We ran G0W0 from r2SCAN (with r2SCAN's spin-orbit coupling added) on Cd2Zn2TeSe3 (space group C2) (gap: G0W0, wavelength: 589, thickness: 500) and found that its calculated E_gap with SO coupling is 1.84 eV and its calculated difference between the minimum direct and fundamental band gaps including spin–orbit coupling is 0.00 eV.
We ran r2SCANh on La17YBi6O36 (space group P1) and found that its calculated E_gap with SO coupling is 3.44 eV, its mass density is 6.62 g/cm^3 and its signed distance to the hull of all other phases (positive above) is 68 meV per atom.
We ran r2SCANh on Ba7SrSn8O16 (space group P1) and found that its calculated E_gap with SO coupling is 2.32 eV, its mass density is 6.02 g/cm^3 and its signed distance to the hull of all other phases (positive above) is 104 meV per atom.
When Be15SnSe8S8 (space group Fmm2) is calculated with r2SCANh, the calculated E_gap with SO coupling is 1.36 eV, the mass density is 3.57 g/cm^3 and the signed distance to the hull of all other phases (positive above) is 110 meV per atom.
When Mg3Cd8BeTe12 (space group P1) is calculated with HSEsol, the calculated E_gap with SO coupling is 1.77 eV, the mass density is 5.35 g/cm^3 and the signed distance to the hull of all other phases (positive above) is 14 meV per atom.
We ran HSE on Ga7AlSi8O28 (space group P1) and found that its calculated E_gap with SO coupling is 5.94 eV.
When TlAg7B24O40 (space group P1) is calculated with r2SCANh, the calculated E_gap with SO coupling is 3.19 eV, the mass density is 4.58 g/cm^3 and the signed distance to the hull of all other phases (positive above) is 11 meV per atom.
When Ba8Cr7SbF40 (space group P1) is calculated with r2SCANh, the calculated E_gap with SO coupling is 4.56 eV, the mass density is 4.88 g/cm^3 and the signed distance to the hull of all other phases (positive above) is 17 meV per atom.
When Pb15Tm8ZnSb8O48 (space group P1) is calculated with r2SCANh (remark: 4f levels left out), the calculated E_gap with SO coupling is 3.81 eV.
We ran HSE on KAg3Ta12O32 (space group P222) and found that its calculated E_gap with SO coupling is 3.81 eV, its mass density is 9.50 g/cm^3 and its signed distance to the hull of all other phases (positive above) is 29 meV per atom.
We ran r2SCANh on Ag8Cd16Ga7AsS32 (space group Cm) and found that its calculated E_gap with SO coupling is 1.59 eV, its mass density is 4.68 g/cm^3 and its signed distance to the hull of all other phases (positive above) is 20 meV per atom.
When Ca7BeGe16O40 (space group P1) is calculated with HSE, the calculated E_gap with SO coupling is 4.59 eV, the mass density is 4.78 g/cm^3 and the signed distance to the hull of all other phases (positive above) is 32 meV per atom.
When Sr24BiSb7(BO3)8 (space group P-3m1) is calculated with r2SCANh, the calculated E_gap with SO coupling is 2.68 eV, the mass density is 4.47 g/cm^3 and the signed distance to the hull of all other phases (positive above) is 0 meV per atom.
We ran r2SCANh on YBi3Ta12O36 (space group Cm) and found that its calculated E_gap with SO coupling is 4.09 eV, its mass density is 8.71 g/cm^3 and its signed distance to the hull of all other phases (positive above) is 13 meV per atom.
We ran HSE on W7TeO24 (space group P1) and found that its calculated E_gap with SO coupling is 3.20 eV.
We ran r2SCANh on ZnBe15Se8S8 (space group Fmm2) and found that its calculated E_gap with SO coupling is 3.41 eV, its mass density is 3.53 g/cm^3 and its signed distance to the hull of all other phases (positive above) is 28 meV per atom.